First-principles data

[r2SCAN+U] Ba4U3O10 (C2): N_V (300 K) = 5.2e+19 cm^-3, energy separation to the next valence band of the same spin = 0.01 eV
[r2SCAN+rVV10] CsAgNpSe3 (Cmcm): N_V (300 K) = 5e+19 cm^-3, energy separation to the next valence band of the same spin = 0.02 eV, magnitude of the VBM offset between spin channels = 0.16 eV